First-principles data

* TiVGe (space group No. 46): r2SCAN+D3(BJ) mean atomic volume 14.7 Å³/atom
* TiSnPtSe₆ (space group No. 156), (0001)-plane biaxial strain: +2.4%: r2SCAN+D3(BJ) unit-cell edge length a 3.793 Å, lattice parameter c 17.12 Å, calculated density 6.501 g/cc, mean nearest-neighbour distance 2.612 Å, minimum distance from Sn to its nearest neighbors 2.701 Å, longest Sn bond length in the first coordination shell 2.706 Å
* AcCuSeO₆ (space group No. 149): SevenNet-l3i5+D3(BJ) (machine-learned potential) B_0 139 GPa
* Ru₂PtCuAl₂ (space group No. 5): GGA-PBEsol intrinsic resistivity at 300 K 30.1 μΩ·cm
* RbTlBa₂Cl₆ (space group No. 146): GGA-PBEsol min. optical phonon freq. at Γ (imag. as negative) 42.33 cm-1, direction-averaged optical dielectric constant 2.783, directionally averaged long-wavelength refractive index 1.668, n_e − n_o -0.020
* TaPt (space group No. 123): r2SCAN meta-GGA near-Fermi-level density of states (DOS, window half-width ≈ 0.2 eV) 0.515 states/eV per atom, average Fermi velocity 6.606 10⁵ m/s, G_Hill 125.4 GPa, polycrystalline Young's modulus (Hill) 325.4 GPa, elastic stiffness coefficient c11 497.4 GPa, elastic stiffness coefficient c12 109.4 GPa
* MgZn₂S₂Se (space group No. 119): r2SCAN meta-GGA ΔH_f -1.15 eV atom⁻¹
* Ti₃Se₅Te (space group No. 156), constrained to the Zr₃Se₅Te lattice: r2SCAN+D3(BJ) mean nearest-neighbour distance 2.628 Å, mean bond length between the Ti site and its 6 nearest neighbours 2.643 Å